Calculated properties

- Pt2BiSbSe2 (space group Pm): DFT (r2SCAN) energy of mixing ΔE_mix (reference states: PtSbSe and PtBiSe, both in space group Pmn21) -0.546 meV atom⁻¹
- Ra2BiSb3O12 (space group No. 5): PET-MAD-S 1.6 (machine-learned potential) compression modulus 81 GPa
- (11-20)-oriented wurtzite MgS surface (space group No. 186), 18.1 Å slab: DFT (PBEsol) E_vac − E_CBM 3.17 eV
- CuIn (space group No. 87), neutral indium vacancy, supercell size: 24 atoms, chemical potential limit: In-rich: DFT (PBEsol) E_f 1.22 eV
- WPt3Ni (space group No. 15): DFT (PBEsol) elastic Debye temperature θ_D 345.5 K
- CdAs2 (space group I4122), Mg substituting for Cd, 1 in 8: DFT (r2SCAN) ΔE_sub -0.81 eV
- (010)-oriented La5NiTe2 surface (space group No. 55), 12.5 Å slab: HSEsol (remark: doubtful: it includes the strain energy of another functional's geometry) γ_surf 0.76 J/m²
- (110)-oriented TiTaFeCo surface (space group No. 216), 4.2 Å slab: DFT (PBEsol) γ_surf 2.26 J/m²
- Hf2S (space group No. 63): DFT (r2SCAN) V/N 19.2 Å³/atom
- CsTlBr2 (space group No. 166), neutral cesium vacancy, simulation box of 28 atoms: hybrid DFT (HSE06) total spin magnetic moment of the cell 1 μB, largest local spin magnetic moment μ_spin 0.065 μB
- HfVSe3Te (space group No. 8): r²SCAN+D3(BJ) calculated band gap 0.00 eV
- Sc5Ti3N8 (space group No. 166), tantalum substituting for scandium (site 3 of 3), 1 of 10 replaced: DFT (r2SCAN) lattice parameter a 6.185 Å, lattice constant c 15.19 Å, mean dopant–neighbour distance over the 6 closest atoms 2.180 Å, volume change per atom -0.481 %